DFT results

[PBE] Nb3CN2(11-20) (P-6m2, #187), slab thickness = 6.0 Å: mean nearest-neighbour distance = 2.111 Å, distance between the top and bottom atomic planes of the slab = 4.306 Å, minimum atomic pair distance r_min = 2.032 Å
[PBE] ordered Hf0.5Ti0.5GeSi(110) (F222, #22), slab thickness = 4.4 Å: mean nearest-neighbour distance = 2.494 Å, distance between the top and bottom atomic planes of the slab = 2.994 Å, minimum atomic pair distance r_min = 2.455 Å
[PBE] MoNiSi (F-43m), (110) surface, 4.0 Å film: mean nearest-neighbour distance = 2.348 Å, distance between the top and bottom atomic planes of the slab = 2.127 Å, minimum atomic pair distance r_min = 2.322 Å
[PBE] FeSi-type RuSi(001), slab thickness = 16.6 Å: mean nearest-neighbour distance = 2.399 Å, distance between the top and bottom atomic planes of the slab = 14.89 Å, minimum atomic pair distance r_min = 2.380 Å
[PBE] 2H-CuInO2(11-20) (P6_3/mmc, #194), slab thickness = 8.4 Å: mean nearest-neighbour distance = 1.915 Å, distance between the top and bottom atomic planes of the slab = 6.721 Å, minimum atomic pair distance r_min = 1.827 Å
[PBEsol] Cs2FI(100) (P4/mbm, #127), slab thickness = 17.4 Å: mean nearest-neighbour distance = 3.065 Å, distance between the top and bottom atomic planes of the slab = 15.62 Å, minimum atomic pair distance r_min = 2.741 Å
[PBE+D3(BJ)] ordered W0.5Mo0.5Se2 (Pmma, #51), 2D sheet, 2 monolayers: mean nearest-neighbour distance = 2.531 Å, z_max − z_min of the atomic positions = 9.753 Å, average interlayer spacing = 6.392 Å
[LDA] KAuCl4(100) (I4/mcm, #140), slab thickness = 3.5 Å: mean nearest-neighbour distance = 2.410 Å, distance between the top and bottom atomic planes of the slab = 2.286 Å, minimum atomic pair distance r_min = 2.286 Å
[PBEsol] HfTaC2(11-20) (R-3m, #166), slab thickness = 8.0 Å: mean nearest-neighbour distance = 2.159 Å, distance between the top and bottom atomic planes of the slab = 6.312 Å, minimum atomic pair distance r_min = 2.068 Å
[PBE] TiO2, thin (100)-oriented layer, ca. 14 Å thick, outermost oxygen exchanged for selenium: mean nearest-neighbour distance = 1.989 Å, z_max − z_min of the atomic positions = 15.09 Å, distance from a substituted site to the nearest host atom in the film = 2.515 Å
[PBEsol] InSb, (110) film, about 12 Å thick, with Bi for the outermost Sb: mean nearest-neighbour distance = 2.823 Å, z_max − z_min of the atomic positions = 9.988 Å, distance from a substituted site to the nearest host atom in the film = 2.865 Å
[PBE+D3(BJ)] ZrMoSe2Te2 (Cm), sheet, 1 layer: mean nearest-neighbour distance = 2.657 Å, z_max − z_min of the atomic positions = 4.098 Å, a-axis length = 3.210 Å, b-axis length = 6.321 Å
[PBEsol] ordered NiGe0.5Si0.5(010) (P2_1/m, #11), slab thickness = 6.7 Å: mean nearest-neighbour distance = 2.266 Å, distance between the top and bottom atomic planes of the slab = 5.231 Å, minimum atomic pair distance r_min = 2.234 Å
[PBEsol] In2GaP3 (Imm2), (010) surface, 6.1 Å film: mean nearest-neighbour distance = 2.441 Å, distance between the top and bottom atomic planes of the slab = 4.327 Å, minimum atomic pair distance r_min = 2.405 Å
[PBEsol] CSi4(010) (C2/m, #12), slab thickness = 3.5 Å: mean nearest-neighbour distance = 1.922 Å, distance between the top and bottom atomic planes of the slab = 2.763 Å, minimum atomic pair distance r_min = 1.428 Å
[r2SCAN] CdZnO2 (P3m1), (11-20) surface, 6.8 Å film: mean nearest-neighbour distance = 1.971 Å, distance between the top and bottom atomic planes of the slab = 5.422 Å, minimum atomic pair distance r_min = 1.870 Å